Computed values

C3NbTaTi2 (space group P2_1/m), 2/2 superlattice by r2SCAN => crystallographic density D_x 8.009 g/cm³, mean NN distance 2.131 Å, cell parameter a 5.371 Å, unit-cell edge length b 3.116 Å, lattice constant c 10.20 Å, conventional unit cell angle β 99.73 degrees
FeHfZn4 (space group F-43m) by AM05 (remark: doubtful: it includes the strain energy of another functional's geometry) => ΔH_f -0.1 eV atom⁻¹
AlSn2Y2 (space group Immm) by r2SCAN => ΔH_f -0.7 eV atom⁻¹
CoNi3S2Se2 (space group P-42m), 2/2 superlattice by PBEsol => ΔH_f -0.3 eV atom⁻¹
Co4NiPdZr4 (space group Pmmm), 1/1 superlattice by PET-OMat-S (machine-learned potential) => average volume per atom 16 Å3/atom
CoIr2PdSi2Ge2 (space group Pm), 1 + 1 superlattice by v2-sregTM => density of electronic states g(E) within roughly 0.4 eV on either side of the Fermi level 0.323 states/eV per atom
Ru2Y3Zn (space group P4/mmm) by PET-OMAD-S (machine-learned potential) => average volume per atom 20 Å3/atom
CoRuCuAl2 (space group P4mm), 1 + 1 superlattice by rev-vdW-DF2 => calculated bandgap energy 0.0 eV
HfInN2 (space group P4/nmm), 4/4 superlattice by TASK => density of electronic states g(E) within roughly 0.4 eV on either side of the Fermi level 0.182 states/eV per atom
TaV5 (space group P-3m1) by SOGGA => density of electronic states g(E) within roughly 0.4 eV on either side of the Fermi level 1.543 states/eV per atom
LaPPd2Sb (space group P4/nmm) by LDA (remark: doubtful: it includes the strain energy of another functional's geometry) => ΔH_f -1.0 eV atom⁻¹
AlFeLa2O6 (space group R-3m), 2/2 superlattice by r2SCAN => density of electronic states g(E) within roughly 0.4 eV on either side of the Fermi level 0.214 states/eV per atom, spin polarisation of the electronic states near the Fermi level -40.95 %, maximum spin magnetic moment on a single atom 3.354 μB